## gaseous TeMe(CF3)⁻, doublet, anion of: methyl(trifluoromethyl)tellurium
ωB97X-D3(BJ) results
shortest central atom–ligand distance d(Te–C): 2.148 Å
maximum Te–C distance (central atom to ligand): 2.647 Å
θ(C–Te–C): 78 deg

## gaseous TeMe(CF3), name: methyl(trifluoromethyl)tellurium
ωB97X-D3(BJ) results
shortest central atom–ligand distance d(Te–C): 2.124 Å
maximum Te–C distance (central atom to ligand): 2.151 Å
θ(C–Te–C): 92 deg